the reaction AlH(CH3)2* → AlH(CH3)* + CH3* on Al-terminated RuAl(100) precovered with 2.5 Me-amd per nm² (1.61 nm² cell, Me-amd: N,N'-dimethylacetamidinate) was studied in RPBE//rev-vdW-DF2 (remark: the clean surface's cell may differ in width), where its transition-state destabilisation relative to the clean surface, both energies referenced to the gas (positive = less stable) equals 1.32 eV.
The reaction H2(g) + Cl* → H* + HCl(g) (exchange with a surface group; the two bonds swap partners) at a surface Si atom on 2×1-reconstructed 3C-SiC(001) surface, otherwise fully H-terminated (Si-H at a neighbouring site, 1.52 nm² periodic surface cell) was studied in transition-state theory on r2SCAN+rVV10 (remark: not checked against measurements), where its log10 r (r in s⁻¹ per free site), from the gas phase at 1 Torr and 1100 °C equals -3.6, its log10 r (r in s⁻¹ per free site), from the gas phase at 1 Torr and 1350 °C equals -2.4 and its log10 r (r in s⁻¹ per free site), from the gas phase at 1 Torr and 1600 °C equals -1.4.